First-principles data

At the HSE06 ΔSCF on r2SCAN+rVV10 geometries level, an N atom (bonded to 3 H, and to Hf of the surface; donating an H bond to O) of intact adsorbed NH3 on fluorinated m-HfO$_2$(001) with 7.6 bridging F/nm² (0.95 nm⁻² coverage) (remark: not checked against measurements; one of several forms of this termination; the surface is metastable, as it has a lower form) shows a N 1s core-level shift with respect to N bound to 3 H atoms in gaseous NH$_3$ of 0.83 eV.

At the PBEsol ΔSCF on r2SCAN geometries level, the (Zr$_\text{Al}$ + N$_\text{i}$) complex in wurtzite aluminium nitride (space group P6$_3$mc, hexagonal) (charge -2, atom: N with 5 Al at 1.94 to 2.05 Å, 1 Zr at 2.12 Å and 3 N at 2.28 to 2.31 Å, part of the defect) (remark: such values missed their lab check) shows a N 1s BE shift vs. pristine crystal of -2.89 eV.